Calculated properties

[HSE] Cd7HgS7Se in R3m, +2% uniaxial strain along [0001]: calculated band gap = 1.03 eV
[LDA] BaNiGe2 in Cmcm: energy of formation = -0.54 eV/atom
[r²SCAN] orthorhombic Mn₃Ir₁₃ in Amm2, no. 38 (remark: not the ground state): density of states within about 0.4 eV of the Fermi level = 0.873 states/eV per atom, spin polarisation near the Fermi level = 13.98 %, shear modulus (Hill average) = 183.7 GPa, Young's modulus (Hill average) = 457.0 GPa, largest spin moment on one atom = 3.600 μB, Poisson's ratio (Hill average) = 0.244
[EAM (force field)] Fe5PtPdNi in Immm: transverse speed of sound in a polycrystal = 1.968 km/s, elastic Debye temperature = 287.2 K
[GGA-PBEsol] orthorhombic VNi in Pmma, no. 51: volume = 11.4 Å³/atom
[MACE-MPA-0 (machine-learned potential)] monoclinic BaGaP₂O₈ in C2/m, no. 12: lowest optical phonon at the zone centre (negative if imaginary) = 63.68 cm⁻¹
[LDA] monoclinic In₂GaTeSe₂ in Cm, no. 8 (remark: doubtful: it includes the strain energy of another functional's geometry): energy of formation = -0.42 eV/atom
[PET-OMat-S (machine-learned potential)] rhombohedral Hg₂Cd₃S₃Se₂ in R3m, no. 160: lowest optical phonon at the zone centre (negative if imaginary) = 22.07 cm⁻¹
[LDA] monoclinic CdC₂N₂S₂ in C2/c, no. 15, on the lattice of CaC2N2S2: calculated smallest direct gap = 1.533 eV
[r²SCAN] monoclinic Ag₃ZrSe₄ in Pc, no. 7: density of states within about 0.4 eV of the Fermi level = 0.382 states/eV per atom
[WC] monoclinic CsVAs₂O₇ in C2, no. 5, +4.5% biaxial strain in the (010) plane: largest spin moment on one atom = 1.748 μB
[r²SCAN] trigonal TiW₂TaCo₈ in P3m1, no. 156: density = 11.87 g/cm³, mean distance to the nearest neighbour = 2.462 Å, lattice constant a = 4.732 Å, lattice constant c = 7.706 Å, mean distance from the Ta site to its 16 nearest neighbours = 2.809 Å